HSE06 ΔSCF predicts that an O atom (bonded to 1 H at 0.97 Å and 2 Al at 1.85 to 2.05 Å; bonded to the added H; 3.9 Å into the amorphous Al2O3 from the interface at the N face (000-1) of GaN) at interstitial H (charge +1; 3.5 Å into the amorphous Al2O3 from the interface at the N face (000-1) of GaN) in a stack of Al2O3-on-GaN heterostructure with (0001) substrate orientation (remark: atoms' shifts narrowly missed their lab check; one small model of the interface; the glass has partly ordered; includes a wider rearrangement of the stack) has an O 1s core-electron binding energy shift (ΔCEBE), zeroed at the interior average of the amorphous Al2O3 film without the defect of 1.32 eV.

HSE06 ΔSCF gives an O atom (bonded to 1 Al at 1.82 Å and 2 Ga at 1.84 to 1.89 Å; 0.3 Å into the amorphous InGaZnO4 from the interface) in a stack of amorphous Al2O3/amorphous InGaZnO4 heterostructure (remark: atoms' shifts narrowly missed their lab check; one small model of the interface) an O 1s XPS peak shift towards higher binding energy from the average position inside the amorphous InGaZnO4 of 0.02 eV.

PBEsol ΔSCF on r2SCAN+rVV10 geometries predicts that an O atom (bonded to C, and to Zr of the surface; accepting an H bond from O) of intact adsorbed hexafluoroacetylacetone (enol) on hydroxylated monoclinic ZrO2 (-111) facet with 4.5 μ-OH groups per nm² (coverage 0.75 per nm²) (remark: not checked against measurements; at best metastable, as a reacted form is lower; a bond of the surface opens) has a core-level O 1s binding-energy shift (relative to O bonded to C in gaseous Hhfac) of -2.61 eV.

HSE06 ΔSCF on r2SCAN+rVV10 geometries predicts that an O atom (in ClMoO2; bonded to Mo) of reacted MoO2Cl2 (split into ClMoO2 (on Hf and O) and Cl (on Hf)) on bare monoclinic HfO2(001) (coverage 0.95 per nm²) (remark: not checked against measurements; the surface is metastable, as it has a lower form; other products may be lower) has an O 1s core-level shift with respect to Mo-bound O in gaseous MoO2Cl2 of -1.97 eV.

PBEsol ΔSCF on r2SCAN+rVV10 geometries gives an O atom (in C9H10O3Ru; bonded to C and Ru) of reacted tricarbonyl(2,3-dimethylbutadiene)ruthenium (split into C8H10O2Ru (on Ru) and CO (on Ru)) on clean (0001) surface of ruthenium (coverage 0.99 per nm²) (remark: not checked against measurements; other products may be lower) an O 1s binding energy shift vs. C-bonded O in gaseous Ru(dmbd)(CO)3 after adding the work function of the surface without the adsorbate of -3.28 eV.

LAK ΔSCF on r2SCAN geometries predicts that an O atom (neighbours Ga at 1.85 Å (which has 4 O), Ga at 1.86 Å (4 O), Zn at 2.00 Å (4 O); 2.83 Å from the defect) at an O vacancy (charge +2; the missing O was bonded to 1 In and 2 Ga; nearest metals In at 2.1 Å, Ga at 2.6 Å, Ga at 2.7 Å, Ga at 2.8 Å and Zn at 3.0 Å) in InGaZnO4 in the amorphous phase (remark: not checked against measurements; a learned potential made the glass; includes a lasting rearrangement of the glass; without the cell's charged background, about 0.2 eV higher per unit of positive charge) has an O 1s binding energy relative to the average for oxygen in the defect-free film of 0.45 eV.

r2SCAN ΔSCF gives an O atom (of a hydroxyl; neighbours Zn at 2.04 Å (which has 4 O), In at 2.17 Å (5 O), In at 2.25 Å (6 O); H at 1.006 Å; 1.01 Å from the defect) at interstitial H (charge -1; as a hydroxyl; nearest metals Zn at 2.7 Å, In at 2.8 Å, In at 2.8 Å, In at 2.8 Å and Zn at 2.9 Å) in amorphous indium gallium zinc oxide with an atomic ratio of In:Ga:Zn = 5:1:3 (remark: a learned potential made the glass; it may ionize in a larger cell; metals trap two of the electrons, and in HSE06 such forms are almost never as stable as charge +1; includes a lasting rearrangement of the glass; without the cell's charged background, about 0.2 eV higher per unit of positive charge) an O 1s binding energy relative to the average for oxygen in the defect-free film of 1.14 eV.

LAK ΔSCF on r2SCAN geometries gives an O atom (neighbours Ga at 1.91 Å (which has 4 O), In at 2.15 Å (4 O), In at 2.23 Å (6 O), In at 2.30 Å (5 O); 2.61 Å from the defect) at an O vacancy holding one H (charge -1; as H on metal; the missing O was bonded to 3 In and 1 Ga; nearest metals In at 1.7 Å, Ga at 2.2 Å, In at 2.2 Å, Ga at 2.5 Å and Ga at 3.5 Å) in amorphous indium gallium oxide with an atomic In:Ga ratio of 2:1 (remark: not checked against measurements; a learned potential made the glass; metals trap two of the electrons, and in HSE06 such forms are almost never as stable as charge +1; without the cell's charged background, about 0.2 eV higher per unit of positive charge) an O 1s binding energy relative to the average for oxygen in the defect-free film of 0.18 eV.

LAK ΔSCF on r2SCAN geometries predicts that an O atom (bonded to 3 Hf at 2.02 to 2.12 Å; 4.2 Å into the amorphous HfO2 from the electrode's outer plane) in a stack of a-HfO2/a-SiO2 capacitor with TiN(001) top and bottom electrodes and an extra 1.7 O atoms per nm² (remark: atoms' shifts narrowly missed their lab check; one small model of the interface; the shift's zero is unsure by a few tenths of an eV) has a ΔBE(O 1s) vs. the mean in amorphous HfO2 at 3–5.5 Å from the metal of 0.20 eV.

HSE06 ΔSCF on r2SCAN geometries gives an O atom (neighbours Ga at 1.86 Å (which has 4 O), Zn at 1.92 Å (3 O), Zn at 2.13 Å (4 O), In at 2.29 Å (6 O); 2.5 Å from the defect) at an O vacancy (charge +2; the missing O was bonded to 1 Ga and 3 Zn; nearest metals Zn at 2.2 Å, Ga at 2.5 Å, Zn at 2.6 Å, Zn at 2.7 Å and Zn at 3.4 Å) in amorphous indium gallium zinc oxide with an atomic ratio of In:Ga:Zn = 1:3:6 (remark: not checked against measurements; a learned potential made the glass; without the cell's charged background, about 0.2 eV higher per unit of positive charge) an O 1s binding energy relative to the average for oxygen in the defect-free film of 0.90 eV.

PBEsol ΔSCF on r2SCAN geometries predicts that an O atom (bonded to 3 Al at 1.78 to 1.82 Å; 2.7 Å from the defect's centre; 3.8 Å into the amorphous Al2O3 from the electrode's outer plane) at an O vacancy (3.9 Å into the amorphous Al2O3 from the electrode's outer plane) in a stack of TiN(001)/amorphous Al2O3/TiN(001) with an excess of 5.2 O atoms nm⁻² (remark: atoms' shifts narrowly missed their lab check; one small model of the interface; the stack has a lower, rebuilt form; the shift's zero is unsure by a few tenths of an eV) has an E_B(O 1s) − ⟨E_B⟩(O 1s in defect-free amorphous Al2O3, 3–5.5 Å from the metal) of 0.96 eV, an initial-state component of the O 1s CLS vs. the mean line in defect-free a-Al2O3 at 3–5.5 Å from the metal of 0.88 eV and an O 1s ΔBE, final-state part (ref. mean line 3–5.5 Å from the metal in defect-free a-Al2O3) of 0.08 eV.

HSE06 ΔSCF on r2SCAN+rVV10 geometries predicts that an O atom (bonded to C, and to Al of the surface) of intact adsorbed acetylacetone (enol) on clean (10-10)-oriented AlN surface (coverage 1.08 per nm²) (remark: not checked against measurements; at best metastable, as a reacted form is lower) has a shift in oxygen 1s binding energy from that of oxygen bonded to carbon in acetylacetone vapor of -0.93 eV.